Simulation summary

Calculations on a vanadium-for-B substitution in cubic BN (charge +1, spin 1/2, about D2d symmetry, nucleus: V with 4 N at 1.79 Å, part of the defect and with the most spin) with DD-PBE0 on HSE06 geometries (remark: not checked against measurements) yield a ⁵¹V quadrupolar coupling constant of -7.71 MHz. With DD-PBE0 on HSE06 geometries, we obtain for vanadium in an interstitial position in zinc-blende SiGe (an ordered alloy, charge +1, spin 2, about Td symmetry, nucleus: V with 4 Si at 2.51 Å and 6 Ge at 2.80 to 2.82 Å, part of the defect and with the most spin) (remark: not checked against measurements; the ground state is unsure; a mean over unlike nuclei or directions) a ⁵¹V quadrupolar coupling constant of 0.00 MHz. With DD-PBE0 on HSE06 geometries, we obtain for a vanadium-for-Ga substitution in monoclinic Ga$_{2}$O$_{3}$ (charge 0, spin 1, on the Ga site with 6 O at a mean 2.00 Å, about Cs symmetry, nucleus: V with 6 O at 1.95 to 2.09 Å, part of the defect and with the most spin) (remark: not checked against measurements) a ⁵¹V quadrupolar coupling constant of 8.01 MHz. With DD-PBE0 on HSE06 geometries, we obtain for F on C's site next to vanadium (V, which isn't a vacancy) on Si's site in 4H-SiC (space group P63mc) (4H polytype, charge -1, spin 3/2, on the hexagonal site of Si and the quasi-cubic site of C, about Cs symmetry, nucleus: V with 1 F at 1.97 Å and 3 C at 2.04 to 2.13 Å, part of the defect and with the most spin) (remark: not checked against measurements) a ⁵¹V quadrupolar coupling constant of 7.46 MHz. With PBEsol on HSE06 geometries, we obtain for vanadium in an interstitial position neighboring an Au substitutional in diamond cubic Si (charge +2, spin 1, about C2v symmetry, nucleus: V with 9 Si at 2.45 to 2.77 Å and 1 Au at 2.75 Å, part of the defect and with the most spin) (remark: not checked against measurements) a ⁵¹V quadrupolar coupling constant of 3.07 MHz. With HSE06, we obtain for a vanadium-for-Hf substitution in monoclinic HfO$_{2}$ (charge -2, spin 3/2, about C1 symmetry, nucleus: V with 6 O at 2.04 to 2.29 Å, part of the defect and with the most spin) (remark: not checked against measurements) a ⁵¹V quadrupolar coupling constant of 0.81 MHz and an asymmetry parameter η of 0.53.